Simulation summary

Task: estimate the DFT-r2SCAN result for Pd₇AlGe₂ (I4/mmm).
Answer: volume 15.6 Å³/atom

Q: What does PET-OMat-S (machine-learned potential) give for Ni₂Sn₂Sb (P2₁/m)?
A: The formation energy is -0.12 eV/atom.